First-principles data

We ran LAK on r2SCAN geometries on an O atom (bonded to 2 In, 1 Ga and 1 Zn; 3.03 Å from the defect) at an O vacancy (charge 0; the missing O was bonded to 2 In, 1 Ga and 1 Zn; nearest metals Ga at 1.7 Å, Zn at 1.7 Å, In at 2.5 Å, In at 3.0 Å and Ga at 3.5 Å) in amorphous In-Ga-Zn-O (In:Ga:Zn = 5:1:3) (remark: such values missed their lab check; a learned potential made the glass) and found that its C_Q (e²qQ/h) of ¹⁷O is 1.71 MHz.
When AlH2(N(CH3)2) adsorption on Al/Ni-terminated NiAl(110) is calculated with RPBE//rev-vdW-DF2 (remark: the same calculation in rev-vdW-DF2 missed its lab check), the adsorption energy E_ads (negative = bound) is -1.38 eV and the reaction energy to form it from solid aluminum and gaseous CH4, NH3 and H2 is 1.39 eV.